Calculated properties

According to r2SCAN+rVV10, initially bare amorphous HfO2, after adsorbing 2.5 HF per nm² (1.20 nm² cell) (remark: a rebuilt layer, which a real surface needn't reach; from a provisional projection; one patch of a glass that a learned potential made) has a mean H-O ICOHP (added H bonded to 1 O) of -9.28 eV and a mean H-O bond order ICOBI (added H bonded to 1 O) of 0.80.